MS-B86bl run on UHg2 (space group P6/mmm), (11-20) surface, 10.1 Å film finished: density of states within about 0.2 eV of the Fermi energy = 1.695 states/eV per atom, spin polarisation in the vicinity of the Fermi level = 51.36 %, largest atomic spin magnetic moment = 3.048 μ_B
r2SCAN run on MgAg2TiS4 (space group I-4, tetragonal), point defect Br_{S}, 1 in every 16 substituted finished: total magnetization of the cell = 1 μ_B, largest atomic spin magnetic moment = 0.781 μ_B
r2SCAN run on Ga3N2P (space group P3m1) finished: ΔEf = -0.35 eV/atom
r2SCAN+D3(BJ) run on Bi4STe2Se3 (space group Cm, monoclinic) finished: hole effective mass (harmonic mean over directions) = 0.255 m_e, enthalpy of mixing ΔH_mix from the Cm end members Bi4STe5 and Bi4SSe5 = 11.65 meV/atom
HSE06+D3 run on WMoSSe3 (space group P21/m, monoclinic), 2D sheet, 4-layer stack finished: calculated energy gap = 1.61 eV
SevenNet-l3i5 (machine-learned potential) run on Rh3Ni4 (space group I4/mmm, tetragonal) finished: GH = 82.32 GPa, Young's modulus (Voigt–Reuss–Hill average) = 221.9 GPa, C11 = 377.3 GPa, C12 = 137.3 GPa, C13 = 221.3 GPa, C33 = 276.1 GPa
PBEsol run on Sr2LaRh4Sb3 (space group C222, orthorhombic), point defect Ru_{Rh} (site 1 of 3), 1 in every 12 substituted finished: density of states within about 0.4 eV of the Fermi energy = 0.633 states/eV per atom
EV93 run on NaPoSe2 (space group I41/amd), (101) surface, 5.3 Å film (remark: doubtful) finished: E_vac − EF = 4.01 eV
optB88-vdW run on Mo3Rh5 (space group Amm2, orthorhombic), point defect W_{Mo} (site 3 of 3), 1 in every 12 substituted finished: density of states within about 0.4 eV of the Fermi energy = 0.781 states/eV per atom
RS-DDH run on SrLa2SnO6 (space group R3, rhombohedral) finished: calculated width of the largest electronic gap close to EF = 5.804 eV, calculated highest occupied to lowest unoccupied eigenvalue gap = 5.804 eV
HSE12s run on V2CoPd(110) surface (space group P4/mmm, tetragonal), 5.5 Å thick film finished: E_vac − EF = 4.27 eV
r2SCAN+rVV10 run on Y4CoCu3 (space group Pmm2, orthorhombic) finished: density of states within about 0.4 eV of the Fermi energy = 0.797 states/eV per atom